Computed values

Q: What does DFT (PBEsol) give for the barium bismuth tantalum oxide Ba₂BiTaO₆ in C2/m (under biaxial strain of -1% in the (100) plane)?
A: The distance from Bi to its farthest first-shell neighbor is 2.360 Å and the strain perpendicular to the (100) plane is 0.691 %.

Task: estimate the PBE+D3(BJ) result for the bismuth sulfide Bi₂S₃ in Pnma (-2% uniaxial deformation along [010]).
Answer: distance from Bi to its farthest first-shell neighbor 3.246 Å and average transverse strain 0.690 %

Task: estimate the r2SCAN meta-GGA result for the strontium bismuth oxide SrBiO₃ in P2₁/c (under biaxial strain of +1.5% in the (001) plane).
Answer: distance from Bi to its farthest first-shell neighbor 2.363 Å and strain perpendicular to the (001) plane -1.064 %

Task: estimate the DFT (PBE) result for BiPd in Cmc21.
Answer: distance from Bi to its farthest first-shell neighbor 3.323 Å